Crystal  Symmetry  Functional  Shear modulus [GPa]  Tensile modulus [GPa]  Poisson's ratio (μ)  D_calc [g/cc]  B [GPa]  A^U  measured
alpha-cristobalite beryllium difluoride  P41212  r2SCAN  23.3  38.0  -0.18  2.23  8.7  1.2  BeF2 (amorphous): Poisson's ratio = 0.147 (298 K), bulk modulus = 19 GPa (adiabatic); BeF2 (amorphous, vitreous): density = 2 g/cm³